Compound & Space group & System & Theory & Density of electronic states g(E) within roughly 0.2 eV on either side of the Fermi level [states/eV per atom] & Average v_F [10⁵ m/s] & Strain energy [meV/atom] & Applied uniaxial stress (σ > 0 for tension) [GPa] \\
\hline
orthorhombic WMoN2 & Pmm2, no. 25 & +1.5% strain along the [100] axis, no transverse cell relaxation & PBE & 0.546 & 5.219 & 4.258 & 8.834 \\